Calculated properties

## pristine anatase TiO2(101), reaction Ti* + 2 Ga(CH3)3(g) → [2 Ga in Ti's place, with 2 CH3 adsorbed]* + Ti(CH3)4(g) at a top Ti atom (originally bonded to 5 O), surface unit cell of 1.55 nm²
HSE06-D3(BJ)//r2SCAN+rVV10 results
remark: not checked against measurements; a state may be metastable
reaction energy for the conversion step: 2.08 eV